Calculated properties

According to PBE, Cu substituting for Pd in PdNiAuAg (space group Cm) (25% Cu) has a total spin moment per cell of 0.996 μB and a largest atomic spin magnetic moment of 0.292 μB.

According to revPBE, Si substituting for P (site 3 of 4) in SnGeP4O14 (space group P1) (25% Si) has a total spin moment per cell of 1 μB and a largest atomic spin magnetic moment of 0.286 μB.

According to PBE, Hf substituting for Y (site 1 of 2) in Y2GaAlO6 (space group R3) (1 in 8) has a total spin moment per cell of 1 μB and a largest atomic spin magnetic moment of 0.397 μB.

At the LDA level, As substituting for Se (site 1 of 3) in In4Se3S (space group P3m1) (1 in 12) (remark: doubtful) shows a total spin moment per cell of 0.000 μB and a largest atomic spin magnetic moment of 0.000 μB.